We ran HSE06 hybrid DFT on the oxygen vacancy with an added hydrogen atom near the interface of amorphous Al2O3 deposited on β-Ga2O3(-201) (5.0 Å into the amorphous Al2O3 from interface 1) (remark: one site in one model; the passivant doesn't stay bonded at the defect; this method missed its lab check) and found that its transition level above valence band of β-Ga2O3 (+3/+1) is 3.17 eV.